Simulation summary

At the r2SCAN and r2SCAN+rVV10 level, ordered CdTe0.75Se0.25 in R3m, no. 160 (remark: signs depend on the cell's orientation) shows an electrons' part of the Pockels coefficient (r33) of 6.07 pm/V, an electrons' part of the Pockels coefficient (r22) of 3.44 pm/V, an electrons' part of the Pockels coefficient (r13) of -1.98 pm/V and an electrons' part of the Pockels coefficient (r51) of -1.96 pm/V. At the r2SCAN and r2SCAN+rVV10 level, CaLaAsTe in R3m, no. 160 (remark: signs depend on the cell's orientation) shows an electrons' part of the Pockels coefficient (r13) of 0.32 pm/V, an electrons' part of the Pockels coefficient (r51) of 0.35 pm/V, an electrons' part of the Pockels coefficient (r33) of 0.86 pm/V and an electrons' part of the Pockels coefficient (r22) of -0.12 pm/V. At the r2SCAN level, sulvanite Cu3NbS4 in P-43m (remark: signs depend on the cell's orientation) shows an electrons' part of the Pockels coefficient (r41) of 0.82 pm/V. At the r2SCAN level, In4Sn3O12 in P1, no. 1 (remark: signs depend on the cell's orientation) shows an electrons' part of the Pockels coefficient (r33) of -0.11 pm/V, an electrons' part of the Pockels coefficient (r22) of -0.28 pm/V, an electrons' part of the Pockels coefficient (r32) of 0.03 pm/V, an electrons' part of the Pockels coefficient (r43) of 0.03 pm/V, an electrons' part of the Pockels coefficient (r23) of 0.03 pm/V and an electrons' part of the Pockels coefficient (r13) of -0.04 pm/V. At the r2SCAN level, RbAlSiO4 in Pna21 (remark: signs depend on the cell's orientation) shows an electrons' part of the Pockels coefficient (r23) of -0.31 pm/V, an electrons' part of the Pockels coefficient (r42) of -0.31 pm/V, an electrons' part of the Pockels coefficient (r13) of 0.00 pm/V, an electrons' part of the Pockels coefficient (r33) of 0.18 pm/V and an electrons' part of the Pockels coefficient (r51) of 0.00 pm/V. According to r2SCAN and r2SCAN+rVV10, NbN2F5 in Imm2, no. 44 (remark: signs depend on the cell's orientation) has an electrons' part of the Pockels coefficient (r23) of 0.29 pm/V, an electrons' part of the Pockels coefficient (r13) of 0.28 pm/V, an electrons' part of the Pockels coefficient (r33) of -0.84 pm/V, an electrons' part of the Pockels coefficient (r42) of 0.30 pm/V and an electrons' part of the Pockels coefficient (r51) of 0.30 pm/V. At the r2SCAN level, Ag2BeGeS4 in I-4 (remark: signs depend on the cell's orientation) shows an electrons' part of the Pockels coefficient (r41) of -2.06 pm/V, an electrons' part of the Pockels coefficient (r63) of -1.94 pm/V, an electrons' part of the Pockels coefficient (r13) of -1.75 pm/V and an electrons' part of the Pockels coefficient (r51) of -1.85 pm/V. According to r2SCAN, wurtzite ZnO in P6_3mc, no. 186 (remark: signs depend on the cell's orientation) has an electrons' part of the Pockels coefficient (r33) of 4.77 pm/V, an electrons' part of the Pockels coefficient (r13) of -1.97 pm/V and an electrons' part of the Pockels coefficient (r51) of -1.94 pm/V. According to r2SCAN, half-Heusler ZrPtSn (remark: signs depend on the cell's orientation) has an electrons' part of the Pockels coefficient (r41) of 0.87 pm/V. According to r2SCAN and r2SCAN+rVV10, ordered Mg0.2Cd0.8S in R3m, no. 160 (remark: signs depend on the cell's orientation) has an electrons' part of the Pockels coefficient (r33) of 1.88 pm/V, an electrons' part of the Pockels coefficient (r22) of -1.45 pm/V, an electrons' part of the Pockels coefficient (r13) of -0.95 pm/V and an electrons' part of the Pockels coefficient (r51) of -0.96 pm/V. At the r2SCAN and r2SCAN+rVV10 level, HgAl2Te4 in I-4 (remark: signs depend on the cell's orientation) shows an electrons' part of the Pockels coefficient (r41) of -4.41 pm/V, an electrons' part of the Pockels coefficient (r63) of -4.21 pm/V, an electrons' part of the Pockels coefficient (r51) of 0.92 pm/V and an electrons' part of the Pockels coefficient (r13) of 0.88 pm/V. According to r2SCAN, α-La2WO6 (remark: signs depend on the cell's orientation) has an electrons' part of the Pockels coefficient (r13) of -0.21 pm/V, an electrons' part of the Pockels coefficient (r33) of -0.02 pm/V, an electrons' part of the Pockels coefficient (r51) of -0.21 pm/V, an electrons' part of the Pockels coefficient (r23) of -0.17 pm/V and an electrons' part of the Pockels coefficient (r42) of -0.16 pm/V.